formula & symmetry & case & theory & remark & result \\
\hline
monoclinic ZrO2 & P21/c & Ti on Zr's site, charge +1, spin 1/2, about C1 symmetry, nucleus: Zr with 7 O at 2.04 to 2.26 Å, 2.26 Å from the atom with the most spin & hybrid DFT (HSE06) & not checked against measurements; a lower, rearranged state exists & quadrupole coupling eQVzz/h of ⁹¹Zr -38.3 MHz; field-gradient asymmetry η 0.38 \\
gaseous Cr(CO)2 & - & name: dicarbonylchromium & B2GP-PLYP-D3(BJ)//ωB97X-D3(BJ) & not checked against measurements; a ground state's spin is unsure & adiabatic electron affinity 0.73 eV; anion vertical detachment energy 0.85 eV \\
clean RuAl(110) surface & - & surface Ru atom (bonded to 6 Al and 4 Ru, and to Cl of the adsorbate; 0.1 Å above the adsorbate-free surface's top heavy atom; one of 2 alike) beside reacted SiH3Cl (split into SiH (on Ru), 2 × H (on Ru) and Cl (on Al and Ru)), at a coverage of 1.00/nm² & PBEsol ΔSCF on r²SCAN+rVV10 geometries & its lab check passed, but had no case like this; its calibration, in a metal, may not carry over; other products may be lower & core-level Ru 3d5/2 binding energy (from the Fermi level, calibrated to one measured line) 278.69 eV \\
Ru & P63/mmc & cleavage through a sheet of Li on Ru sites in the (0001) plane, 3.95 Li per nm² or 1 per 4 primitive cells of the plane, neutral cell, cut between atomic planes 2.13 Å apart, with Li in the crystal before cleaving & DFT (r2SCAN) & - & Bader charge of Li 0.84 e; shortest Li-Ru distance 2.646 Å; expansion normal to the sheet -0.06 Å \\
Heusler Ni2NbAl & - & - & DFT (r2SCAN) & not checked against measurements; the lattice has imaginary phonons at 295 K in one or more functionals & ballistic conductance per area (across the (001) plane) 0.565 ×10¹⁵ S/m²; ballistic conductance per area (across the (110) plane) 0.595 ×10¹⁵ S/m²; ballistic conductance per area (across the (111) plane) 0.620 ×10¹⁵ S/m²; ballistic conductance per area (mean over all planes) 0.597 ×10¹⁵ S/m² \\
polar orthorhombic (Pca21) HfO2 with Gd on 12.5% of the cation sites and compensating vacancies on 3.12% of the O sites & - & (001) film at -2% biaxial strain, one quasi-random Hf28Gd4O62 cell, single domain, axis 1 the long one and 3 along the polarization as counted from fluorite & DFT (PBEsol) & not checked against measurements; functionals disagree widely & piezoelectric constant d33,f of a clamped film (along its normal) -1.03 pm/V \\
gas-phase dissociative electron attachment e⁻ + GaMe(OH)2 → GaMe(OH) + OH⁻ & - & - & B2GP-PLYP-D3(BJ)//ωB97X-D3(BJ) & not checked against measurements & thermochemical threshold energy at 0 K 2.76 eV \\
P2* dissociation to 2 P* on Ir(111) & - & - & harmonic transition-state theory on rev-vdW-DF2 & this method missed its lab check on barriers & log10 of the forward rate constant in s⁻¹ (200 °C) 12.1; log10 of the forward rate constant in s⁻¹ (300 °C) 12.1; log10 of the forward rate constant in s⁻¹ (400 °C) 12.2; log10 of the backward rate constant in s⁻¹ (300 °C, per site at unit coverages) 2.0 \\